Simulation summary

| formula | space group | case | functional | remark | result | experiment |
|---|---|---|---|---|---|---|
| Al2In4N5Sb | P3m1, no. 156 | - | rev-vdW-DF2 | doubtful: it includes the strain energy of another functional's geometry | formation energy -0.18 eV per atom | - |
| Zr2SSeTe2 | P3m1 | +0.5% uniaxial strain along [11-20] | r2SCAN+D3(BJ) | - | density of states within about 0.2 eV of the Fermi level 0.118 states/eV per atom; energy relative to the unstrained cell 0.158 meV/atom; uniaxial stress, positive in tension 0.422 GPa | - |
| VSn2S5Se | P3m1 | - | BEEF-vdW | doubtful: it relaxed to a cell whose proportions differ from the given one's by over 8% | formation energy -0.51 eV per atom | - |
| Mg2TiCd | P4/mmm | - | r²SCAN | not the ground state | volume 20.1 Å³ per atom | - |
| Fe2Cu3 | I4/mmm | - | BLYP | - | density of states within about 0.2 eV of the Fermi level 0.740 states/eV per atom; spin polarisation near the Fermi level -58.35 %; largest spin moment on one atom 2.657 μB | - |
| Pd2Au3 | Immm, no. 71 | - | SevenNet-0 (machine-learned potential) | - | lowest optical phonon at the zone centre (negative if imaginary) 48.34 cm⁻¹ | - |
| chalcopyrite InCuSe2 | I-42d, no. 122 | +1.6% biaxial strain parallel to (110) | HSE06 | - | calculated smallest direct gap 0.747 eV; energy relative to the unstrained cell 4.073 meV/atom; mean in-plane stress, positive in tension 1.710 GPa | unstrained InCuSe2 (chalcopyrite, I-42d): band gap 1.04 eV (300 K) |
| NiIr5 | P4/mmm, no. 123 | -2% biaxial strain parallel to (110) | PBEsol+DMFT | - | largest lasting moment of a d shell in the paramagnet 0.120 μB; largest instantaneous moment of a d shell 1.060 μB; mass enhancement of the quasiparticles 1.092 | - |
| GaZnAsS | R3m, no. 160 | +1.5% biaxial strain parallel to (0001) | DD-RSH-CAM | - | calculated band gap 1.99 eV | - |
| Zn2MgTe3 | C2221, no. 20 | - | r²SCAN | - | formation energy -0.72 eV per atom | - |
| RuBaAs | P4/nmm, no. 129 | -1% biaxial strain parallel to (001) | HSE06 | - | lowest optical phonon at the zone centre (negative if imaginary) 63.10 cm⁻¹ | - |
| Ru3MoGe2 | P4/mmm, no. 123 | - | PBEsol | - | density of states within about 0.2 eV of the Fermi level 0.552 states/eV per atom; shear modulus (Hill average) 112.5 GPa; Young's modulus (Hill average) 295.6 GPa; elastic constant C11 452.1 GPa; elastic constant C12 137.6 GPa; elastic constant C13 202.4 GPa | - |